## Sc5Au6Al (space group Immm)
r²SCAN results
(ρλ)_max (worst transport axis): 26.3 ×10⁻¹⁶ Ω m²

## Pd7Au5 (space group C2/m)
r²SCAN results
(ρλ)_max (worst transport axis): 16.6 ×10⁻¹⁶ Ω m²

## ScGa2 (space group Imma)
r²SCAN results
(ρλ)_max (worst transport axis): 16.2 ×10⁻¹⁶ Ω m²

## Ag6CuS4 (space group C2)
r²SCAN results
(ρλ)_max (worst transport axis): 77.1 ×10⁻¹⁶ Ω m²

## Pd2Au3In2 (space group C2/m)
r²SCAN results
(ρλ)_max (worst transport axis): 13.4 ×10⁻¹⁶ Ω m²

## TaW8 (space group I4/mmm)
r²SCAN results
(ρλ)_max (worst transport axis): 11.6 ×10⁻¹⁶ Ω m²

## Ca2LaBiN (space group P4/mmm)
r2SCAN+rVV10 results
(ρλ)_max (worst transport axis): 24.3 ×10⁻¹⁶ Ω m²

## EuMo2Ge2N (space group P4/mmm)
r²SCAN results
(ρλ)_max (worst transport axis): 23.4 ×10⁻¹⁶ Ω m²
spin polarization P of the electric current: -22 %

## Pb2AuNpO8 (space group C2/m)
r²SCAN results
(ρλ)_max (worst transport axis): 249 ×10⁻¹⁶ Ω m²
spin polarization P of the electric current: -4 %

## Ca3Y4Se8 (space group C2/m)
r2SCAN+rVV10 results
(ρλ)_max (worst transport axis): 33.6 ×10⁻¹⁶ Ω m²

## Ba2CuAu (space group Pmc21)
r²SCAN results
(ρλ)_max (worst transport axis): 35.3 ×10⁻¹⁶ Ω m²

## CuMnSeS (space group R3m)
r²SCAN results
(ρλ)_max (worst transport axis): 35.5 ×10⁻¹⁶ Ω m²

## Pd8Ag2Bi (space group C2/m)
r²SCAN results
(ρλ)_max (worst transport axis): 22.9 ×10⁻¹⁶ Ω m²

## SrMg2Ag2 (space group I4/mmm)
r²SCAN results
(ρλ)_max (worst transport axis): 16.9 ×10⁻¹⁶ Ω m²

## HfTi2NbC4 (space group P2/m)
r²SCAN results
(ρλ)_max (worst transport axis): 13.7 ×10⁻¹⁶ Ω m²

## FeRuRh6 (space group P4/mmm)
r²SCAN results
(ρλ)_max (worst transport axis): 8.81 ×10⁻¹⁶ Ω m²